GGA-PBEsol gives B2 NiMn [Pm3̄m] (biaxially strained by +1% in the (001) plane, cell otherwise fixed) an average DOS within approximately ±0.2 eV of the Fermi level of 0.769 states/eV per atom, an average electron speed at the Fermi level of 3.299 10⁵ m/s, a spin polarization near the Fermi level of -65.33 %, a max. atomic spin moment ms of 3.451 μ_B, a MAE per atom (> 0 for easy axis) of 0.006 meV atom⁻¹ and a MCA energy density (+ easy axis, − easy plane) of 0.081 MJ/m³.
r2SCAN+D3(BJ) predicts that the indium aluminum arsenide In₃Al₂As₅ [R3̄m] has an average DOS within approximately ±0.2 eV of the Fermi level of 0.489 states/eV per atom.